Calculated properties

Sr4Ir4Ga2SnGe (space group I4mm) by SCAN (remark: doubtful: it includes the strain energy of another functional's geometry) → ΔEf -0.6 eV/atom
cubic Ag₃Al (space group Pm3̄m) by DFT (r2SCAN) → ΔEf 0.0 eV/atom
trigonal NiFeCl₆ (space group P3̄1m) by vdW-DF-cx → ΔEf -0.9 eV/atom
TaMoSi (space group P-62m) by LAK (remark: doubtful: it includes the strain energy of another functional's geometry) → ΔEf -0.5 eV/atom